We ran r2SCAN+rVV10 on the band of the rock of CH3 bonded to Si (the highest in wavenumber of 3 such; 2 modes per cell) at the reacting site after the step O-H* + SiMe3(NC4H8) → O-SiMe2(NC4H8)* + CH4 on amorphous SiO₂ surface with 4.1 OH groups per nm² (slab model with a cell area of 1.5 nm²) (remark: one small patch, and a learned potential made the glass; the product may have lower forms) and found that its assigned motion's contribution to the vibrational band is 65 %.